Calculated properties

C8H6BrN3O2 in P-1, (001)-plane biaxial strain: +2.4% by r²SCAN+rVV10 => calculated smallest direct gap 3.145 eV
In2Hf2O7 (indium hafnium oxide) in C2/m by HSE => calculated smallest direct gap 4.286 eV, hole mass (harmonic mean over directions) 1.986 m_e
Ge2SeTe in Pmn21 by HSEsol => calculated smallest direct gap 1.000 eV
In2Al10AsP7Sb4 in Cm, on the lattice of Ga2Al10AsP7Sb4 by HSE => calculated smallest direct gap 0.759 eV
CS2 in P42/mnm, +2.25% biaxial strain in the (001) plane, other dimensions held by vdW-DF => calculated smallest direct gap 2.851 eV
Sc2TaNbO8 (scandium tantalum niobium oxide) in Pnc2, (001) in-plane biaxial strain of +2.4%, no out-of-plane cell relaxation by r²SCAN => calculated smallest direct gap 3.302 eV
Rb2PdH6 (rubidium palladium hydride) in Fm-3m, (001)-plane biaxial strain: -1% by HSE => calculated smallest direct gap 4.508 eV, energy relative to the unstrained cell 0.287 meV/atom, mean in-plane stress, positive in tension -0.264 GPa
Cd2Zr3O8 in C2/m, +1.5% biaxial strain in the (010) plane, other dimensions held by DFT-LDA => calculated smallest direct gap 3.080 eV
CsScS2 in P63/mmc, at 1 GPa by DD-RSH-CAM => calculated smallest direct gap 4.188 eV
zinc bromide, nanosheet by HSE06@PBE => calculated smallest direct gap 4.989 eV
Sr2PbTiO6 (strontium lead titanium oxide) in P4mm by r²SCAN => calculated smallest direct gap 1.895 eV
antimony oxybromide in P4/nmm, (001) in-plane biaxial strain of +4.5%, no out-of-plane cell relaxation by HSE12 => calculated smallest direct gap 2.950 eV, hole mass (harmonic mean over directions) 0.843 m_e
Rb2CuAuCl2Br4 in I4/mmm, at 1 GPa by r²SCAN => calculated smallest direct gap 0.386 eV
CdZrN2 (cadmium zirconium nitride) in I4_1/amd by GGA-PBEsol => calculated smallest direct gap 1.669 eV
C2H14F4O5TeZr in P-1 by DD-RSH-CAM => calculated smallest direct gap 7.806 eV
Pd4Te3SeBr8 in Cm by HSE06+D3(BJ) => calculated smallest direct gap 1.328 eV